formula & space group & theory & B$_0$ [GPa] \\
\hline
Ta$_3$RhCo$_4$Ir$_4$ & No. 10 & PET-OMat-S (machine-learned potential) & 269 \\